Calculated properties

Compound  Space group  System  Method  Theoretical min. direct gap [eV]
PbSnO2  P4/nmm  sheet, 3 layers  PBE0@PBE  3.047
Be3ZnO4  No. 38  (110) surface, film thickness 5.1 Å  DFT-PBE  3.328
Ge5STe4  No. 8  (010) surface, film thickness 8.3 Å  HSE06@PBE  1.338
Si3N4  -  (0001) film, about 7 Å thick, with Sb for the outermost N  DFT-PBEsol  1.513